Compound, Symmetry, Theory, Result
tetragonal Cl4 Cs2 I2 Pu1, "I4/mmm, No. 139", r²SCAN+rVV10, "electron effective mass for density of states calculations 7.2 m_e; effective density of states at the conduction band edge at 300 K 4.9e+20 cm⁻³; energy difference from the first conduction band to the next with the same spin 0.11 eV; m*_DOS,h 24 m_e; valence band effective density of states N_v at 300 K 2.9e+21 cm⁻³; splitting between the top valence band and the next same-spin band 0.39 eV"
cubic ordered Rb0.875Na0.125Si, "Pa-3, No. 205", DFT (r2SCAN), "electron effective mass for density of states calculations 5.7 m_e; effective density of states at the conduction band edge at 300 K 3.4e+20 cm⁻³; E_CB2 − E_CB1 0.00 eV; effective mass (holes) 16 m_e; m*_DOS,h 15 m_e; valence band effective density of states N_v at 300 K 1.4e+21 cm⁻³"
Cs3AgHg2Cl8, P-3m1, r²SCAN+rVV10, "electron effective mass for density of states calculations 0.45 m_e; effective density of states at the conduction band edge at 300 K 7.7e+18 cm⁻³; E_CB2 − E_CB1 0.84 eV; effective mass (holes) 2.5 m_e; m*_DOS,h 11 m_e; valence band effective density of states N_v at 300 K 8.8e+20 cm⁻³"
orthorhombic Cu1 Sc1 Sr1 Te3, "Cmcm, No. 63", r²SCAN+rVV10, "electron effective mass for density of states calculations 0.76 m_e; effective density of states at the conduction band edge at 300 K 1.7e+19 cm⁻³; E_CB2 − E_CB1 0.15 eV; effective mass (holes) 0.38 m_e; m*_DOS,h 0.47 m_e; valence band effective density of states N_v at 300 K 8.1e+18 cm⁻³"